DFT results

| Formula | Symmetry | Functional | Remark | Shortest center-to-vertex distance in the Se coordination polyhedron [Å] | Distance from Se to its farthest first-shell neighbor [Å] |
|---|---|---|---|---|---|
| palladium diselenide | #14 | DFT (PBEsol) | doubtful: the cell's symmetry or starting geometry may have kept it from a lower structure | 2.430 | 2.465 |